Simulation summary

crystal	system	functional	remark	⁷⁵As isotropic hyperfine coupling constant a_iso [MHz]	axial component T of the As-75 hyperfine tensor (A∥ = a_iso + 2T) [MHz]
zinc-blende gallium monoarsenide	silicon–silicon defect pair (Si_As–Si_As), charge -1, spin 1/2, about C2v symmetry, nucleus: As with 4 Ga at 2.45 to 2.46 Å, 4.01 Å from the atom with the most spin, mean of 2 alike	DD-PBE0 on HSE06 geometries	probably depends on the cell's size; rough, as it's sensitive to the k-mesh; the isotropic part lacks core polarization	-7.30	6.37